First-principles data

Compound  Symmetry  Case  Functional  Volume per atom [Å³/atom]
H3Se2  P1  at 1 GPa  HSE06+D3  16.6